delafossite CoPdO2 (R-3m, No. 166), point defect As_O, substituted fraction x = 1/14 by DFT-PBEsol (remark: doubtful) → density of states within about 0.4 eV of the Fermi level 0.620 states/eV per atom
Cr3Ni (Pm-3n) by r2SCAN+rVV10 → density of states within about 0.4 eV of the Fermi level 1.335 states/eV per atom
CsCl-type RhIn (Pm-3m), Si substituting for In, 3.7% Si by SCAN+rVV10 → density of states within about 0.4 eV of the Fermi level 0.503 states/eV per atom
orthorhombic Au2Rb2SeTe (Amm2, No. 38), (010) surface plane, 3.5 Å thick by DFT-PBEsol (remark: doubtful: the cells may differ in a second way, such as a distortion that only some of them made, so their differences needn't come from the stated change) → ionization potential 4.2 eV
triclinic ordered Sn0.5Ge0.125Si0.375 (P1, No. 1), point defect Vac_Sn^{0} (next to 2 Si and 2 Sn), 32-atom supercell, elemental reference states by DFT-PBEsol → defect formation energy 1.2 eV
monoclinic Sc4Te4Se (C2/m, No. 12) by MACE-MPA-0 (machine-learned potential) → shear modulus (Hill average) 32.24 GPa, Young's modulus (Hill average) 78.16 GPa, Poisson's ratio (Hill average) 0.212, longitudinal speed of sound in a polycrystal 4.061 km/s, transverse speed of sound in a polycrystal 2.455 km/s, elastic Debye temperature 270.9 K
monoclinic Cu9YMg2 (C2/m, No. 12), point defect Vac_Mg^{0}, 36-atom supercell, elemental reference states by DFT (r2SCAN) → defect formation energy 1.9 eV
rhombohedral Bi2ScCa (R-3m, No. 166), (10-10) surface plane, 12.2 Å thick by WC (remark: doubtful: it includes the strain energy of another functional's geometry) → surface energy 0.9 J/m²
orthorhombic PtSrTe (Cmcm, No. 63) by DFT (r2SCAN) → shear modulus (Hill average) 27.15 GPa, Young's modulus (Hill average) 71.78 GPa, Poisson's ratio (Hill average) 0.322, longitudinal speed of sound in a polycrystal 3.476 km/s, transverse speed of sound in a polycrystal 1.782 km/s, elastic Debye temperature 199.2 K
LaCuIn (P-62m), (10-10) surface, 6.4 Å film by hybrid DFT (HSE06) (remark: doubtful: it includes the strain energy of another functional's geometry) → surface energy 1.1 J/m²
monoclinic ordered Cd0.5Hg0.5Te (Pm, No. 6), point defect Vac_Cd^{0} (site 1 of 3), 24-atom supercell, elemental reference states by MS0 (remark: doubtful: it includes the strain energy of another functional's geometry) → defect formation energy 2.5 eV
tetragonal Cu2RhHf3 (P4/mmm, No. 123) by hybrid DFT (HSE06) → calculated band gap 0.0 eV
tetragonal Al2Ni (I4/mmm, No. 139), point defect In_Al (10-fold site), substituted fraction x = 1/20 by BEEF-vdW (remark: doubtful: it includes the strain energy of another functional's geometry) → substitution energy 0.8 eV
monoclinic Ga5N2PAs2 (Cm, No. 8), point defect Vac_N^{0} (site 1 of 2), 30-atom supercell, elemental reference states by SOGGA (remark: doubtful: it includes the strain energy of another functional's geometry) → defect formation energy 0.8 eV
tetragonal GaRb4I5 (I4, No. 79), (100) surface plane, 11.2 Å thick by DFT (r2SCAN) → ionization potential 5.2 eV
hexagonal Co3RuTa2 (P63/mmc, No. 194), point defect Vac_Ta^{0}, 36-atom supercell by DFT-PBEsol → mean outward shift of the defect site's first shell of neighbours -0.034 Å, largest shift of a host atom 0.351 Å
monoclinic SnZnCu2O4 (C2/m, No. 12), point defect Cd_Zn, substituted fraction x = 1/4 by TPSSh → calculated widest gap near the Fermi level 1.211 eV, calculated gap between filled and empty levels 1.211 eV
monoclinic Ni2Sc2Si (C2/c, No. 15) by AM05 → density of states within about 0.2 eV of the Fermi level 0.685 states/eV per atom
InGa3TeSe3 (P3m1), Cl substituting for Se (site 2 of 3), 1 in 12 by HSE06+D3(BJ) → calculated gap between filled and empty levels 0.000 eV
tetragonal GaNi4Pt4 (I4/mmm, No. 139) by DFT (LDA) → net moment 0.0 μB per atom
tetragonal HfY2P3 (I4/mmm, No. 139) by rev-vdW-DF2 → density of states within about 0.4 eV of the Fermi level 0.272 states/eV per atom
orthorhombic Sn2ZnIn2Mg (Ibam, No. 72) by hybrid DFT (HSE06) → density of states within about 0.4 eV of the Fermi level 0.323 states/eV per atom
tetragonal GaPd4La2As3 (P-4m2, No. 115) by r2SCAN+SOC → density of states within about 0.4 eV of the Fermi level 0.442 states/eV per atom
tetragonal MoZr2Mg (P4/mmm, No. 123), point defect Mo_Mg^{0}, 32-atom supercell by hybrid DFT (HSE06) → density of states within about 0.4 eV of the Fermi level 0.778 states/eV per atom
tetragonal Ga2Se2Te (I41md, No. 109), point defect Ag_Ga, substituted fraction x = 1/12 by hybrid DFT (HSE06) (remark: doubtful: the cell isn't fully relaxed) → calculated widest gap near the Fermi level 1.806 eV, calculated gap between filled and empty levels 0.000 eV, net spin moment of the cell 1 μB, largest spin moment on one atom 0.454 μB
orthorhombic AlCu5Ni6 (Immm, No. 71) by DFT (r2SCAN) → volume 11 Å³ per atom
monoclinic Ni3Fe2Mn (C2/m, No. 12), (100) surface plane, 14.9 Å thick by r2SCAN+rVV10 → density of states within about 0.2 eV of the Fermi level 0.862 states/eV per atom, spin polarisation near the Fermi level -64.35 %, largest spin moment on one atom 3.675 μB
tetragonal Rh5Ir3 (P4/mmm, No. 123) by MACE-MPA-0 (machine-learned potential) → bulk modulus 347 GPa
tetragonal In2Ni9La (P4/mbm, No. 127), (100) surface plane, 4.1 Å thick by PBEsol+DMFT → calculated band gap 0.0 eV
tetragonal MoNbN (P4/nmm, No. 129), (101) surface plane, 11.4 Å thick by r2SCAN+SOC → density of states within about 0.2 eV of the Fermi level 0.480 states/eV per atom
tetragonal YSrSe2F (P4/nmm, No. 129) by DFT-PBEsol → bulk modulus 58 GPa
trigonal AgYSe2 (P-3m1, No. 164), (11-20) surface plane, 12.1 Å thick by optB86b-vdW → electron affinity 4.0 eV